Task: estimate the PET-OMat-S+D3(BJ) (machine-learned potential) result for K<sub>5</sub>AuCl<sub>4</sub> (space group C2/m, no. 12) (remark: without LO-TO splitting).
Answer: maximum zone-center phonon frequency (no LO-TO splitting) 162 cm^-1

Task: estimate the PET-MAD-S 1.6 (machine-learned potential) result for Ga<sub>3</sub>Al<sub>2</sub>N<sub>3</sub>P<sub>2</sub> (space group R3m, no. 160) (remark: without LO-TO splitting).
Answer: maximum zone-center phonon frequency (no LO-TO splitting) 734 cm^-1

Task: estimate the PBEsol result for FeIr4Rh3 (space group C2/m) (remark: without LO-TO splitting).
Answer: maximum zone-center phonon frequency (no LO-TO splitting) 248 cm^-1

Task: estimate the PBEsol result for Mg3La3AuIn2 (space group P-62m) (remark: without LO-TO splitting).
Answer: maximum zone-center phonon frequency (no LO-TO splitting) 243 cm^-1

Task: estimate the PBEsol result for Y<sub>3</sub>PtAl<sub>3</sub>Ge<sub>2</sub> (space group P-62m, no. 189) (remark: without LO-TO splitting).
Answer: maximum zone-center phonon frequency (no LO-TO splitting) 341 cm^-1

Task: estimate the PET-MAD-S 1.6 (machine-learned potential) result for Hf4InC2As (space group P-6m2) (remark: without LO-TO splitting).
Answer: maximum zone-center phonon frequency (no LO-TO splitting) 551 cm^-1

Task: estimate the PBEsol result for Ag<sub>2</sub>SiSe<sub>3</sub> (space group Cmc2<sub>1</sub>, no. 36) (remark: without LO-TO splitting).
Answer: maximum zone-center phonon frequency (no LO-TO splitting) 438 cm^-1

Q: What does SevenNet-0 (machine-learned potential) give for MgFeIr2 (space group Fm-3m) (remark: without LO-TO splitting)?
A: The maximum zone-center phonon frequency (no LO-TO splitting) is 358 cm^-1.

Task: estimate the SevenNet-0 (machine-learned potential) result for Hf2RhZn (space group P4/mmm) (remark: without LO-TO splitting).
Answer: maximum zone-center phonon frequency (no LO-TO splitting) 101 cm^-1

Q: What does PBEsol give for Cs3GaF6 (space group R-3) (remark: without LO-TO splitting)?
A: The maximum zone-center phonon frequency (no LO-TO splitting) is 502 cm^-1.

Task: estimate the PBEsol result for Pt<sub>3</sub>AuSb<sub>8</sub> (space group R-3, no. 148) (remark: without LO-TO splitting).
Answer: maximum zone-center phonon frequency (no LO-TO splitting) 188 cm^-1

Q: What does PBEsol give for PtAl4Si (space group R-3m) (remark: without LO-TO splitting)?
A: The maximum zone-center phonon frequency (no LO-TO splitting) is 318 cm^-1.

Q: What does MACE-MPA-0 (machine-learned potential) give for ZrTi<sub>4</sub>Co (space group P4/mmm, no. 123) (remark: without LO-TO splitting)?
A: The maximum zone-center phonon frequency (no LO-TO splitting) is 275 cm^-1.

Q: What does PBEsol give for Cs<sub>2</sub>SnCl<sub>3</sub>Br (space group I4mm, no. 107) (remark: without LO-TO splitting)?
A: The maximum zone-center phonon frequency (no LO-TO splitting) is 170 cm^-1.

Task: estimate the PBEsol result for Sc<sub>3</sub>Ga<sub>4</sub>Ge<sub>2</sub> (space group P-62m, no. 189) (remark: without LO-TO splitting).
Answer: maximum zone-center phonon frequency (no LO-TO splitting) 255 cm^-1

Task: estimate the PET-OMat-S (machine-learned potential) result for Mg3Ir2PdIn3 (space group P-62m) (remark: without LO-TO splitting).
Answer: maximum zone-center phonon frequency (no LO-TO splitting) 256 cm^-1

Task: estimate the PBEsol result for Pb<sub>2</sub>SnSeTe<sub>2</sub> (space group P3m1, no. 156) (remark: without LO-TO splitting).
Answer: maximum zone-center phonon frequency (no LO-TO splitting) 133 cm^-1

Task: estimate the SevenNet-l3i5 (machine-learned potential) result for Ba<sub>2</sub>CaCu<sub>2</sub>ZnO<sub>6</sub> (space group P4/mmm, no. 123) (remark: without LO-TO splitting).
Answer: maximum zone-center phonon frequency (no LO-TO splitting) 771 cm^-1

Q: What does PET-OMAD-S (machine-learned potential) give for Hf<sub>3</sub>CuC (space group Cmcm, no. 63) (remark: without LO-TO splitting)?
A: The maximum zone-center phonon frequency (no LO-TO splitting) is 583 cm^-1.

Task: estimate the MACE-MPA-0 (machine-learned potential) result for Ti<sub>4</sub>NiAl<sub>7</sub> (space group Immm, no. 71) (remark: without LO-TO splitting).
Answer: maximum zone-center phonon frequency (no LO-TO splitting) 333 cm^-1

Q: What does PBEsol give for LaPdGe<sub>2</sub>Si (space group I4mm, no. 107) (remark: without LO-TO splitting)?
A: The maximum zone-center phonon frequency (no LO-TO splitting) is 347 cm^-1.

Task: estimate the PET-MAD-S 1.6 (machine-learned potential) result for LaYGeSe (space group R3m, no. 160) (remark: without LO-TO splitting).
Answer: maximum zone-center phonon frequency (no LO-TO splitting) 183 cm^-1

Task: estimate the vdW-DF2 result for Cu<sub>2</sub>Sb<sub>2</sub>Se<sub>5</sub> (space group C2/m, no. 12) (remark: without LO-TO splitting).
Answer: maximum zone-center phonon frequency (no LO-TO splitting) 190 cm^-1

Task: estimate the PBEsol result for MgGa<sub>2</sub> (space group I4/mmm, no. 139) (remark: without LO-TO splitting).
Answer: maximum zone-center phonon frequency (no LO-TO splitting) 200 cm^-1

Task: estimate the MACE-MPA-0 (machine-learned potential) result for Fe<sub>5</sub>Rh (space group C2/m, no. 12) (remark: without LO-TO splitting).
Answer: maximum zone-center phonon frequency (no LO-TO splitting) 256 cm^-1

Task: estimate the PET-OMat-S+D3(BJ) (machine-learned potential) result for SrCaNI (space group R-3m, no. 166) (remark: without LO-TO splitting).
Answer: maximum zone-center phonon frequency (no LO-TO splitting) 441 cm^-1

Task: estimate the PET-OMat-S (machine-learned potential) result for HfZr<sub>3</sub>Sb<sub>2</sub>P<sub>2</sub> (space group P3m1, no. 156) (remark: without LO-TO splitting).
Answer: maximum zone-center phonon frequency (no LO-TO splitting) 367 cm^-1

Task: estimate the PBEsol result for NaPSe<sub>3</sub> (space group P-1, no. 2) (remark: without LO-TO splitting).
Answer: maximum zone-center phonon frequency (no LO-TO splitting) 475 cm^-1

Task: estimate the SevenNet-l3i5 (machine-learned potential) result for V<sub>11</sub>Cr (space group Cmmm, no. 65) (remark: without LO-TO splitting).
Answer: maximum zone-center phonon frequency (no LO-TO splitting) 230 cm^-1

Q: What does PET-MAD-S 1.6 (machine-learned potential) give for Cu<sub>5</sub>Ge (space group Cmmm, no. 65) (remark: without LO-TO splitting)?
A: The maximum zone-center phonon frequency (no LO-TO splitting) is 225 cm^-1.

Q: What does MACE-MPA-0 (machine-learned potential) give for Y<sub>2</sub>ScN<sub>3</sub> (space group Immm, no. 71) (remark: without LO-TO splitting)?
A: The maximum zone-center phonon frequency (no LO-TO splitting) is 516 cm^-1.

Q: What does MACE-MPA-0 (machine-learned potential) give for PdNiSn (space group P-62m, no. 189) (remark: without LO-TO splitting)?
A: The maximum zone-center phonon frequency (no LO-TO splitting) is 210 cm^-1.